Calculated properties

formula & symmetry & system & theory & remark & isotropic ¹⁷O hyperfine coupling a [MHz] & axial ¹⁷O hyperfine coupling b (A∥ = a + 2b) [MHz] & quadrupole coupling eQVzz/h of ¹⁷O [MHz] & net spin on the atom (in its Voronoi cell) [electrons] \\
\hline
m-hafnium oxide & - & Sn$_{Hf}$-Al$_{Hf}$ associate, charge 0, spin 1/2, about C1 symmetry, nucleus: O with 1 Al at 2.11 Å, 1 Hf at 2.28 Å and 1 Sn at 2.28 Å, with the most spin & DD-PBE0 on HSE06 geometries & a lower, rearranged state exists & -46.7 & -127 & -14.0 & 0.870 \\
θ-Al2O3 & C2/m & Ga on Al's site next to N on O's site, charge 0, spin 1/2, on the Al site with 4 O at a mean 1.77 Å and the O site with 3 Al at a mean 1.79 Å, about C1 symmetry, nucleus: O with 3 Al at 1.75 to 1.88 Å, 2.72 Å from the atom with the most spin & PBEsol on HSE06 geometries & - & -1.41 & -3.79 & 2.67 & 0.021 \\